Simulation summary

A (11-20)-oriented surface of Ru2CoNi2Al3 (R3m, no. 160) (10.2 Å thick) was studied in hybrid DFT (HSE06), where its workfunction equals 4.77 eV.
Within r²SCAN+rVV10, a (110)-oriented surface of Sc3Ru2Cu (P4/mmm, no. 123) (6.8 Å thick) is found to have a workfunction of 4.17 eV.
A (001)-oriented surface of ZrTa5Mo6 (Immm, no. 71) (20.4 Å thick) was studied in BLYP, where its workfunction equals 3.84 eV.
A (100)-oriented surface of Ti2Pt2Pd (P4/mbm, no. 127) (3.6 Å thick) was studied in HISS+SOC, where its workfunction equals 4.37 eV.
A (101)-oriented surface of ZrNb4Mn5 (P4/mmm, no. 123) (11.9 Å thick) was studied in HSE12s (remark: doubtful), where its workfunction equals 3.54 eV.
Within hybrid DFT (HSE06), a (100)-oriented surface of Mn2Fe (C2/m, no. 12) (4.3 Å thick) is found to have a workfunction of 4.62 eV.
Within DFT (r2SCAN), a (110)-oriented surface of B27 titanium monosilicide (4.7 Å thick) is found to have a workfunction of 4.42 eV.
A (11-20)-oriented surface of TiPdGe (P63mc, no. 186) (4.2 Å thick) was studied in TM, where its workfunction equals 4.51 eV.
Within DFT (LDA), a (001) film of SrPd4Bi2 (about 11 Å thick (on the ordered crystal's own axes), with As for the outermost Bi) is found to have a workfunction of 3.90 eV.
Within DFT-PBEsol, a (100)-oriented surface of TiVAl2 (I4/mmm, no. 139) (9.6 Å thick) is found to have a workfunction of 4.26 eV.
Within DFT (r2SCAN), a thin (110)-oriented layer of Co2AlSi (thickness t ≈ 8 Å (ordered-cell indices), In substitution at the outermost Al sites) (remark: doubtful) is found to have a workfunction of 4.47 eV.
Within r²SCAN+SOC, a (100)-oriented surface of BaMgPt2Al (I-4m2, no. 119) (6.4 Å thick) is found to have a workfunction of 3.47 eV.